According to PET-OMat-S (machine-learned potential), HfMo2Si2 in I4/mmm has a single-crystal elastic constant C11 of 153.3 GPa, a single-crystal elastic constant C12 of 237.6 GPa, a single-crystal elastic constant C13 of 147.8 GPa, a single-crystal elastic constant C33 of 324.6 GPa and a single-crystal elastic constant C44 of 46.43 GPa. At the PET-OMat-S (machine-learned potential) level, PdPtP in P-62m shows a single-crystal elastic constant C11 of 178.5 GPa, a single-crystal elastic constant C12 of 192.2 GPa, a single-crystal elastic constant C13 of 123.6 GPa, a single-crystal elastic constant C33 of 168.2 GPa and a single-crystal elastic constant C44 of 11.81 GPa. According to PBEsol, NaClF2 in R-3m (remark: doubtful: the cell is unstable against strain in DFT) has a single-crystal elastic constant C11 of -16.47 GPa, a single-crystal elastic constant C12 of 50.92 GPa, a single-crystal elastic constant C13 of 24.18 GPa, a single-crystal elastic constant C33 of 112.8 GPa and a single-crystal elastic constant C44 of -23.13 GPa. According to PET-OMat-S (machine-learned potential), WGeO4 in R-3m has a single-crystal elastic constant C11 of 29.82 GPa, a single-crystal elastic constant C12 of 36.89 GPa, a single-crystal elastic constant C13 of 0.23 GPa, a single-crystal elastic constant C33 of 22.60 GPa and a single-crystal elastic constant C44 of 5.64 GPa. At the PBEsol level, NaAuSe in P6_3/mmc (remark: doubtful: the cell is unstable against strain in DFT) shows a single-crystal elastic constant C11 of 67.99 GPa, a single-crystal elastic constant C12 of 134.1 GPa, a single-crystal elastic constant C13 of 14.76 GPa, a single-crystal elastic constant C33 of 30.68 GPa and a single-crystal elastic constant C44 of 8.06 GPa. At the MACE-MPA-0 (machine-learned potential) level, Ag2Hf2O5 in P4/mmm shows a single-crystal elastic constant C11 of -229.6 GPa, a single-crystal elastic constant C12 of 541.5 GPa, a single-crystal elastic constant C13 of 71.99 GPa, a single-crystal elastic constant C33 of 125.9 GPa and a single-crystal elastic constant C44 of -24.22 GPa. At the PBEsol level, BaClI in F-43m shows a single-crystal elastic constant C11 of 42.76 GPa, a single-crystal elastic constant C12 of 17.21 GPa and a single-crystal elastic constant C44 of -2.39 GPa. According to EAM (force field), CuAl in Pm-3m (remark: doubtful: the cell is unstable against strain in DFT) has a single-crystal elastic constant C11 of 53.44 GPa, a single-crystal elastic constant C12 of 78.81 GPa and a single-crystal elastic constant C44 of 46.54 GPa. At the SevenNet-0 (machine-learned potential) level, LaScO3 in P3m1 (remark: doubtful: the cell is unstable against strain in DFT) shows a single-crystal elastic constant C11 of 148.0 GPa, a single-crystal elastic constant C12 of 146.7 GPa, a single-crystal elastic constant C13 of 52.11 GPa, a single-crystal elastic constant C33 of 96.04 GPa and a single-crystal elastic constant C44 of 41.97 GPa. At the MACE-MPA-0 (machine-learned potential) level, AuVC2O6 in R-3 (remark: doubtful: it relaxed to a cell whose proportions differ from the given one's by over 8%) shows a single-crystal elastic constant C11 of 128.4 GPa, a single-crystal elastic constant C12 of 83.88 GPa, a single-crystal elastic constant C13 of 60.91 GPa, a single-crystal elastic constant C33 of 69.84 GPa and a single-crystal elastic constant C44 of -13.25 GPa. At the SevenNet-0 (machine-learned potential) level, RuFe2Pt in P4/mmm (remark: not the ground state) shows a single-crystal elastic constant C11 of 282.6 GPa, a single-crystal elastic constant C12 of 310.3 GPa, a single-crystal elastic constant C13 of 239.6 GPa, a single-crystal elastic constant C33 of 311.2 GPa and a single-crystal elastic constant C44 of 44.74 GPa. At the MACE-MPA-0 (machine-learned potential) level, In2CuSn in Fm-3m (remark: doubtful: the cell is unstable against strain in DFT) shows a single-crystal elastic constant C11 of 39.57 GPa, a single-crystal elastic constant C12 of 48.67 GPa and a single-crystal elastic constant C44 of -16.47 GPa. According to LDA, fcc elemental tantalum (remark: doubtful: the cell is unstable against strain in DFT) has a single-crystal elastic constant C11 of 88.72 GPa, a single-crystal elastic constant C12 of 272.5 GPa and a single-crystal elastic constant C44 of 30.60 GPa. At the SevenNet-0 (machine-learned potential) level, HfZrGeSnO8 in I-4 shows a single-crystal elastic constant C11 of 234.3 GPa, a single-crystal elastic constant C12 of 285.5 GPa, a single-crystal elastic constant C13 of 123.4 GPa, a single-crystal elastic constant C33 of 292.0 GPa and a single-crystal elastic constant C44 of 21.36 GPa. According to PET-OMat-S (machine-learned potential), LaHg5 in P6/mmm (remark: doubtful: it relaxed to a cell whose proportions differ from the given one's by over 8%) has a single-crystal elastic constant C11 of 78.03 GPa, a single-crystal elastic constant C12 of 43.93 GPa, a single-crystal elastic constant C13 of 23.35 GPa, a single-crystal elastic constant C33 of 31.51 GPa and a single-crystal elastic constant C44 of -0.12 GPa. At the PET-OMat-S (machine-learned potential) level, FeCu2 in Fm-3m shows a single-crystal elastic constant C11 of 98.70 GPa, a single-crystal elastic constant C12 of 104.9 GPa and a single-crystal elastic constant C44 of -9.26 GPa.